Simulation summary

[PBEsol] Sc6YInAl4N12 in Cm: atomic volume = 13 Å³ per atom
[HSE06] Y4Ru4Ga in C2/m, #12: ΔHf = -0.5 eV per atom
[r2SCAN] AgCu8 in P-31m, +1% uniaxial strain along [1-100] (remark: doubtful: the k-mesh, or the interpolation on it, may be too coarse): DOS near EF (about ±0.2 eV) = 0.253 states/eV per atom
[PBEsol] PtCuPO2 in Cmc2_1, #36: isotropic shear modulus μ (Hill approximation) = 41.92 GPa, E_Hill = 113.2 GPa, ν (Hill average) = 0.350, polycrystalline longitudinal sound velocity = 4.736 km s⁻¹, isotropic aggregate VS = 2.276 km s⁻¹, elastic-constant Debye temperature TD = 322.4 K